Calculated properties

## AuAlSSe [No. 31]
MACE-MPA-0 (machine-learned potential) results
lowest optical phonon at the zone centre (negative if imaginary): 20.68 cm⁻¹

## ZrMo3Te8 [Pm], -1.2% uniaxial strain along [001]
r2SCAN results
calculated band gap: 0.00 eV

## YNi4Si2 [P42/mnm]
PBE results
energy of formation: -0.67 eV per atom

## Fe3Co3Pb2C2 [No. 115]
LDA results
remark: doubtful: it includes the strain energy of another functional's geometry
energy relative to the Pmmm order: -4.524 meV/atom